Computed values

With GGA-PBEsol, we obtain for orthorhombic Mg-Al compound MgAl3 in #69 a volume of 17.5 A^3/atom.
With PET-MAD-S 1.6 (machine-learned potential), we obtain for cubic Cd-La-Y compound Cd4LaY in #216 a volume of 24.7 A^3/atom.
With r²SCAN, we obtain for MoSe3 in Imma a volume of 22.9 A^3/atom.
Calculations on trigonal Zr5WC3 (zirconium tungsten carbide) in #156 with MACE-MPA-0 (machine-learned potential) yield a volume of 16.2 A^3/atom.